formula & system & method & remark & binding energy against the free atom (positive if bound) [eV] \\
\hline
a single Ru adatom on α-cristobalite SiO2(101) with 4.9 Cl per nm² & unreacted with the surface & PBEsol & the same calculation in r2SCAN+rVV10 missed its lab check; may include a change of the surface itself; rests on an intact structure that is metastable against reacting with the surface & 1.54 \\
a single Pd adatom on bare β-Si3N4(0001) & unreacted with the surface & PBEsol & the same calculation in r2SCAN+rVV10 missed its lab check; the surface is metastable, as it has a lower form & 4.52 \\